Calculated properties

Compound & Symmetry & Case & Theory & Result \\
\hline
Sn$_2$GeSe$_6$ & No. 162 & 2D form, number of layers: 1 & r²SCAN+rVV10 & ionization energy 6.19 eV \\
t-ZrO$_2$(100) & - & 7.2 Å thick & PBE & mean nearest-neighbor separation 2.025 angstrom; separation of the film's two opposite outermost atomic planes 5.706 angstrom; shortest interatomic contact 2.008 angstrom \\